Simulation summary

Task: estimate the HSE06 + Boltzmann transport with a constant mean free path result for YNiGe (Pnma) (r2SCAN structure, axes b < a < c) (remark: the same calculation in r2SCAN missed its lab check).
Answer: Hall carrier density at 295 K from the absolute value of the average Hall coefficient 2.57 ×10²² cm⁻³ and carrier Hall mobility normalised to a mean free path of 1 nm at 295 K 1.53 cm² V⁻¹ s⁻¹

Task: estimate the r2SCAN + Boltzmann transport with a constant mean free path result for TiRuGe (Ima2) (r2SCAN structure, axes c < a < b) (remark: this method missed its lab check; the bands' parts of the mean Hall coefficient nearly cancel, so unequal scattering could change even its sign; so anisotropic that a polycrystal's value can lie far from the mean).
Answer: Hall carrier density at 295 K from the absolute value of the average Hall coefficient 4.62 ×10²² cm⁻³ and carrier Hall mobility normalised to a mean free path of 1 nm at 295 K 0.317 cm² V⁻¹ s⁻¹

Q: What does PBEsol + Boltzmann transport with a constant mean free path give for Y3Ni6Ga2 (Im-3m) (r2SCAN structure) (remark: the same calculation in r2SCAN missed its lab check)?
A: The Hall carrier density at 295 K from the absolute value of the average Hall coefficient is 4.14 ×10²² cm⁻³ and the carrier Hall mobility normalised to a mean free path of 1 nm at 295 K is 0.628 cm² V⁻¹ s⁻¹.

Task: estimate the HSE06 + Boltzmann transport with a constant mean free path result for HfCoAs (Pnma) (r2SCAN structure, axes b < a < c) (remark: the same calculation in r2SCAN missed its lab check; its Fermi surface is small, so slight doping could change this greatly).
Answer: Hall carrier density at 295 K from the absolute value of the average Hall coefficient 0.119 ×10²² cm⁻³ and carrier Hall mobility normalised to a mean free path of 1 nm at 295 K 2.23 cm² V⁻¹ s⁻¹

Q: What does LAK + Boltzmann transport with a constant mean free path give for LiPt2 (Fd-3m) (r2SCAN structure) (remark: the same calculation in r2SCAN missed its lab check)?
A: The Hall carrier density at 295 K from the absolute value of the average Hall coefficient is 3.68 ×10²² cm⁻³ and the carrier Hall mobility normalised to a mean free path of 1 nm at 295 K is 1.35 cm² V⁻¹ s⁻¹.

Task: estimate the r2SCAN + SOC + Boltzmann transport with a constant mean free path result for Rh3Pb2S2 (R-3m) (r2SCAN structure) (remark: the same calculation in r2SCAN missed its lab check).
Answer: Hall carrier density at 295 K from the absolute value of the average Hall coefficient 1.31 ×10²² cm⁻³ and carrier Hall mobility normalised to a mean free path of 1 nm at 295 K 2.12 cm² V⁻¹ s⁻¹

Task: estimate the r2SCAN + Boltzmann transport with a constant mean free path result for Zr2NiAs2 (P63/mmc) (r2SCAN structure) (remark: this method missed its lab check).
Answer: Hall carrier density at 295 K from the absolute value of the average Hall coefficient 0.236 ×10²² cm⁻³ and carrier Hall mobility normalised to a mean free path of 1 nm at 295 K 5.82 cm² V⁻¹ s⁻¹

Task: estimate the PBEsol + Boltzmann transport with a constant mean free path result for LaOsSi3 (I4mm) (r2SCAN structure) (remark: the same calculation in r2SCAN missed its lab check).
Answer: Hall carrier density at 295 K from the absolute value of the average Hall coefficient 4.87 ×10²² cm⁻³ and carrier Hall mobility normalised to a mean free path of 1 nm at 295 K 0.728 cm² V⁻¹ s⁻¹

Q: What does LAK + Boltzmann transport with a constant mean free path give for NiPdGe (P4/nmm) (r2SCAN structure) (remark: the same calculation in r2SCAN missed its lab check; the mean Hall coefficient's sign depends on the scattering that is assumed)?
A: The Hall carrier density at 295 K from the absolute value of the average Hall coefficient is 1.04 ×10²² cm⁻³ and the carrier Hall mobility normalised to a mean free path of 1 nm at 295 K is 2.23 cm² V⁻¹ s⁻¹.

Q: What does HSE06 + Boltzmann transport with a constant mean free path give for CaIn (I4/mmm) (r2SCAN structure) (remark: the same calculation in r2SCAN missed its lab check; so anisotropic that a polycrystal's value can lie far from the mean)?
A: The Hall carrier density at 295 K from the absolute value of the average Hall coefficient is 1.71 ×10²² cm⁻³ and the carrier Hall mobility normalised to a mean free path of 1 nm at 295 K is 1.79 cm² V⁻¹ s⁻¹.

Task: estimate the HSE06 + Boltzmann transport with a constant mean free path result for L12 Zr3In (r2SCAN structure) (remark: the same calculation in r2SCAN missed its lab check).
Answer: Hall carrier density at 295 K from the absolute value of the average Hall coefficient 1.52 ×10²² cm⁻³ and carrier Hall mobility normalised to a mean free path of 1 nm at 295 K 2.76 cm² V⁻¹ s⁻¹

Task: estimate the r2SCAN + SOC + Boltzmann transport with a constant mean free path result for LaAl4 (I4/mmm) (r2SCAN structure) (remark: the same calculation in r2SCAN missed its lab check).
Answer: Hall carrier density at 295 K from the absolute value of the average Hall coefficient 2.16 ×10²² cm⁻³ and carrier Hall mobility normalised to a mean free path of 1 nm at 295 K 2.16 cm² V⁻¹ s⁻¹

Q: What does HSE06 + Boltzmann transport with a constant mean free path give for YRu2Ge2 (I4/mmm) (r2SCAN structure) (remark: the same calculation in r2SCAN missed its lab check)?
A: The Hall carrier density at 295 K from the absolute value of the average Hall coefficient is 3.66 ×10²² cm⁻³ and the carrier Hall mobility normalised to a mean free path of 1 nm at 295 K is 1.08 cm² V⁻¹ s⁻¹.

Q: What does HSE06 + Boltzmann transport with a constant mean free path give for Rh2B (Pnma) (r2SCAN structure, axes b < a < c) (remark: the same calculation in r2SCAN missed its lab check)?
A: The Hall carrier density at 295 K from the absolute value of the average Hall coefficient is 5.15 ×10²² cm⁻³ and the carrier Hall mobility normalised to a mean free path of 1 nm at 295 K is 0.915 cm² V⁻¹ s⁻¹.

Task: estimate the r2SCAN + SOC + Boltzmann transport with a constant mean free path result for Heusler ScPt2Sn (r2SCAN structure) (remark: the same calculation in r2SCAN missed its lab check; the lattice has imaginary phonons at 295 K in one or more functionals).
Answer: Hall carrier density at 295 K from the absolute value of the average Hall coefficient 93.5 ×10²² cm⁻³ and carrier Hall mobility normalised to a mean free path of 1 nm at 295 K 0.0624 cm² V⁻¹ s⁻¹

Q: What does PBEsol + Boltzmann transport with a constant mean free path give for Bi2Nb3S6 (P63/mcm) (r2SCAN structure) (remark: the same calculation in r2SCAN missed its lab check)?
A: The Hall carrier density at 295 K from the absolute value of the average Hall coefficient is 0.430 ×10²² cm⁻³ and the carrier Hall mobility normalised to a mean free path of 1 nm at 295 K is 4.19 cm² V⁻¹ s⁻¹.

Task: estimate the PBEsol + Boltzmann transport with a constant mean free path result for Nb5Si3 (I4/mcm) (r2SCAN structure) (remark: the same calculation in r2SCAN missed its lab check).
Answer: Hall carrier density at 295 K from the absolute value of the average Hall coefficient 1.34 ×10²² cm⁻³ and carrier Hall mobility normalised to a mean free path of 1 nm at 295 K 2.61 cm² V⁻¹ s⁻¹

Task: estimate the r2SCAN + SOC + Boltzmann transport with a constant mean free path result for HfNiSi (Pnma) (r2SCAN structure, axes b < a < c) (remark: the same calculation in r2SCAN missed its lab check).
Answer: Hall carrier density at 295 K from the absolute value of the average Hall coefficient 0.196 ×10²² cm⁻³ and carrier Hall mobility normalised to a mean free path of 1 nm at 295 K 2.71 cm² V⁻¹ s⁻¹

Task: estimate the r2SCAN + Boltzmann transport with a constant mean free path result for LiPt3B (P-62m) (r2SCAN structure) (remark: this method missed its lab check; the bands' parts of the mean Hall coefficient nearly cancel, so unequal scattering could change even its sign; so anisotropic that a polycrystal's value can lie far from the mean).
Answer: Hall carrier density at 295 K from the absolute value of the average Hall coefficient 19.0 ×10²² cm⁻³ and carrier Hall mobility normalised to a mean free path of 1 nm at 295 K 0.252 cm² V⁻¹ s⁻¹

Task: estimate the r2SCAN + Boltzmann transport with a constant mean free path result for YCoAl2 (Cmcm) (r2SCAN structure, axes a < c < b) (remark: this method missed its lab check).
Answer: Hall carrier density at 295 K from the absolute value of the average Hall coefficient 5.57 ×10²² cm⁻³ and carrier Hall mobility normalised to a mean free path of 1 nm at 295 K 0.834 cm² V⁻¹ s⁻¹

Q: What does r2SCAN + SOC + Boltzmann transport with a constant mean free path give for L12 TiIr3 (Pm-3m) (r2SCAN structure) (remark: the same calculation in r2SCAN missed its lab check)?
A: The Hall carrier density at 295 K from the absolute value of the average Hall coefficient is 4.23 ×10²² cm⁻³ and the carrier Hall mobility normalised to a mean free path of 1 nm at 295 K is 1.71 cm² V⁻¹ s⁻¹.

Task: estimate the r2SCAN + Boltzmann transport with a constant mean free path result for Mg2Ni3Si (R-3m) (r2SCAN structure) (remark: this method missed its lab check; so anisotropic that a polycrystal's value can lie far from the mean).
Answer: Hall carrier density at 295 K from the absolute value of the average Hall coefficient 1.55 ×10²² cm⁻³ and carrier Hall mobility normalised to a mean free path of 1 nm at 295 K 2.48 cm² V⁻¹ s⁻¹

Q: What does PBEsol + Boltzmann transport with a constant mean free path give for Ti2ReB2 (P4/mbm) (r2SCAN structure) (remark: the same calculation in r2SCAN missed its lab check; so anisotropic that a polycrystal's value can lie far from the mean)?
A: The Hall carrier density at 295 K from the absolute value of the average Hall coefficient is 5.87 ×10²² cm⁻³ and the carrier Hall mobility normalised to a mean free path of 1 nm at 295 K is 0.590 cm² V⁻¹ s⁻¹.

Q: What does LAK + Boltzmann transport with a constant mean free path give for Ca5Pt2 (C2/c) (r2SCAN structure, axes b < c < a) (remark: the same calculation in r2SCAN missed its lab check)?
A: The Hall carrier density at 295 K from the absolute value of the average Hall coefficient is 1.70 ×10²² cm⁻³ and the carrier Hall mobility normalised to a mean free path of 1 nm at 295 K is 1.32 cm² V⁻¹ s⁻¹.

Q: What does r2SCAN + SOC + Boltzmann transport with a constant mean free path give for SrIn4 (I4/mmm) (r2SCAN structure) (remark: the same calculation in r2SCAN missed its lab check; so anisotropic that a polycrystal's value can lie far from the mean)?
A: The Hall carrier density at 295 K from the absolute value of the average Hall coefficient is 0.579 ×10²² cm⁻³ and the carrier Hall mobility normalised to a mean free path of 1 nm at 295 K is 3.58 cm² V⁻¹ s⁻¹.

Task: estimate the r2SCAN + Boltzmann transport with a constant mean free path result for SrPtIn2 (Cmcm) (r2SCAN structure, axes a < c < b) (remark: this method missed its lab check).
Answer: Hall carrier density at 295 K from the absolute value of the average Hall coefficient 3.17 ×10²² cm⁻³ and carrier Hall mobility normalised to a mean free path of 1 nm at 295 K 1.05 cm² V⁻¹ s⁻¹

Task: estimate the HSE06 + Boltzmann transport with a constant mean free path result for SrMg2Pd (Cmcm) (r2SCAN structure, axes a < c < b) (remark: the same calculation in r2SCAN missed its lab check; so anisotropic that a polycrystal's value can lie far from the mean).
Answer: Hall carrier density at 295 K from the absolute value of the average Hall coefficient 3.54 ×10²² cm⁻³ and carrier Hall mobility normalised to a mean free path of 1 nm at 295 K 1.13 cm² V⁻¹ s⁻¹

Q: What does r2SCAN + SOC + Boltzmann transport with a constant mean free path give for Au3Cd (Pm-3m) (r2SCAN structure) (remark: the same calculation in r2SCAN missed its lab check)?
A: The Hall carrier density at 295 K from the absolute value of the average Hall coefficient is 11.1 ×10²² cm⁻³ and the carrier Hall mobility normalised to a mean free path of 1 nm at 295 K is 0.623 cm² V⁻¹ s⁻¹.

Task: estimate the HSE06 + Boltzmann transport with a constant mean free path result for Sc3TlB (Pm-3m) (r2SCAN structure) (remark: the same calculation in r2SCAN missed its lab check).
Answer: Hall carrier density at 295 K from the absolute value of the average Hall coefficient 1.06 ×10²² cm⁻³ and carrier Hall mobility normalised to a mean free path of 1 nm at 295 K 3.12 cm² V⁻¹ s⁻¹

Q: What does r2SCAN + Boltzmann transport with a constant mean free path give for LiCaSi2 (Pnma) (r2SCAN structure, axes b < a < c) (remark: this method missed its lab check; so anisotropic that a polycrystal's value can lie far from the mean)?
A: The Hall carrier density at 295 K from the absolute value of the average Hall coefficient is 1.11 ×10²² cm⁻³ and the carrier Hall mobility normalised to a mean free path of 1 nm at 295 K is 2.08 cm² V⁻¹ s⁻¹.

Task: estimate the LAK + Boltzmann transport with a constant mean free path result for Ca2N (R-3m) (r2SCAN structure) (remark: the same calculation in r2SCAN missed its lab check; without dispersion, so weakly bound layers or chains may lie too far apart; so anisotropic that a polycrystal's value can lie far from the mean).
Answer: Hall carrier density at 295 K from the absolute value of the average Hall coefficient 2.04 ×10²² cm⁻³ and carrier Hall mobility normalised to a mean free path of 1 nm at 295 K 0.939 cm² V⁻¹ s⁻¹

Q: What does r2SCAN + Boltzmann transport with a constant mean free path give for CaSn3 (Pm-3m) (r2SCAN structure) (remark: this method missed its lab check; the lattice has imaginary phonons at 295 K in one or more functionals; the bands' parts of the mean Hall coefficient nearly cancel, so unequal scattering could change even its sign)?
A: The Hall carrier density at 295 K from the absolute value of the average Hall coefficient is 1.77 ×10²² cm⁻³ and the carrier Hall mobility normalised to a mean free path of 1 nm at 295 K is 1.77 cm² V⁻¹ s⁻¹.